Calculated properties

1. pristine (-111) facet of m-ZrO2, surface Zr atom (bonded to 6 O, and to O of the adsorbate; 1.3 Å below the adsorbate-free surface's top heavy atom) beside intact adsorbed EtCOOH, coverage 0.75 × 10¹⁴ cm⁻²: HSE06 ΔSCF on r2SCAN+rVV10 geometries (remark: its lab check passed, but had no case like this; at best metastable, as a reacted form is lower; a bond of the surface opens; less sure for a transition metal in a compound) Zr 3d5/2 binding energy shift relative to the substrate peak 0.11 eV